Computed values

Formula, Symmetry, System, Functional, Effective mass of electrons [m_e]
BiSb₃S₃Te₃, -, "2D sheet, +6% biaxial strain in its plane", GGA-PBE, 0.16
Si₅GeN₈, "Cc, no. 9", +6.75% shear strain between [001] and [010], r²SCAN, 0.49
Si₃GeO₈, "Pmmm, no. 47", +0.5% uniaxial strain along [100], LDA, 0.50
Sr₂ZrPbO₆, "P4/mmm, no. 123", -, revPBE, 0.22